DFT results

compound & space group & method & remark & enthalpy of mixing ΔH$_{mix}$ from the R-3c end members Zr$_{3}$O$_{2}$ and Zr$_{3}$N$_{2}$ [meV per atom] \\
\hline
Zr$_{6}$ON$_{3}$ & R3 & MS1 & doubtful: it includes the strain energy of another functional's geometry & -14.63 \\
Zr$_{3}$ON & R3c & MS1 & doubtful: it includes the strain energy of another functional's geometry & -9.580 \\